First-principles data

* La2Si2ON4 in P21: GGA-PBEsol calculated band-gap energy 1.24 eV
* SiO2 in P6222: r²SCAN with the gap of HSE06, with independent particles largest principal refractive index in the long-wavelength limit 1.49, single-oscillator energy E0 15.2 eV
* chalcopyrite ZnGeSb2 in No. 122: HSE06 hybrid DFT calculated min. direct gap 0.49 eV, ρ_calc 5.53 g/cc
* MgTi2C in No. 194: GGA-PBEsol modulus of rigidity (G) 32 GPa, Young's modulus (Y) 88 GPa
* B21O24N5 in C2: r²SCAN, Reuss's bound at 300 K r2SCAN Reuss-averaged bulk modulus at room temperature 1.2 GPa
* MnTiO4 in No. 65: r2SCAN meta-GGA modulus of rigidity (G) 125 GPa, Young's modulus (Y) 319 GPa
* cyclodecasulfur (elemental sulfur) in No. 15: HSE06+D3 calculated min. direct gap 3.20 eV, ρ_calc 2.16 g/cc, ΔE vs. competing phases 27 meV per atom; vs measured: S (S8 molecular solid, Fddd): density 2.07 g/cm³ (298 K)
* Li3CdZn2In3As3P3 in No. 25: r2SCAN meta-GGA total magnetic moment per atom 0.00 μB per atom
* Y3Sc4Se8 in R-3m: r2SCAN meta-GGA smallest principal plasma frequency ħω_p 3.93 eV, second-largest principal plasma energy ħω_p as a fraction of the largest 1, planar-surface αs 52 %, visible light transmission (VLT) at 10 nm film thickness 85 %, −ε′/ε″ (633 nm) 0.06, optical reflectance for 633 nm light 22 %
* TaWPS in Pmm2, spin-orbit: if heavy: the bands' velocities (r²SCAN, with PBEsol's spin-orbit correction) plasma frequency ωp (r²SCAN, with any spin-orbit correction) 5.11 eV
* GeTeSe in No. 24: r²SCAN+rVV10 mean atomic volume 30.7 Å³ per atom
* lead zirconate titanate 50/50 (Pb2ZrTiO6) in No. 107: r2SCAN meta-GGA mean atomic volume 13.6 Å³ per atom
* ZrTi3O8 in No. 13: HSEsol heat of formation -3.39 eV atom⁻¹
* K2NaGaSb2 in No. 72: r²SCAN+rVV10 with the gap of HSE06, with independent particles largest principal refractive index in the long-wavelength limit 3.00, single-oscillator energy E0 3.3 eV
* monoclinic lanthanum dititanate: GGA-PBEsol K0 149 GPa
* Y2Cu3Ga5 in No. 99: GGA-PBEsol K0 100 GPa
* AlSi2Se6 in I-42d, wavelength: 555, thickness: 200: r²SCAN+rVV10 smallest principal plasma frequency ħω_p 1.02 eV, second-largest principal plasma energy ħω_p as a fraction of the largest 1, optical reflectance for 555 nm light 17 %, −ε′/ε″ (555 nm) 0.00, L* colour parameter 48, CIE a* 0.00
* ScVO3 in No. 62: r²SCAN+U heat of formation -3.20 eV atom⁻¹
* Li3NiIr5Zn(101) surface in No. 1: r2SCAN meta-GGA surface energy σ 1.67 J/m^2
* MgTiN2 in No. 122: r²SCAN+rVV10 heat of formation -1.48 eV atom⁻¹
* Cu2Se3 in No. 43: r²SCAN+rVV10, for the best-conducting or the mean polarisation (remark: above a zero of ε1 at 1.38 eV that is too damped to count) lowest plasmon energy for the most conductive or the average polarisation 18.60 eV
* Ti16O31 in No. 8: r²SCAN+U mean atomic volume 10.8 Å³ per atom
* Ru2ZrSi in No. 225: r²SCAN with the gap of HSE06, with independent particles k (film, λ = 365 nm) 1.84, index of refraction of the film at 365 nm 4.10
* Fe3Co4 in No. 139: r2SCAN meta-GGA modulus of rigidity (G) 122 GPa, Young's modulus (Y) 306 GPa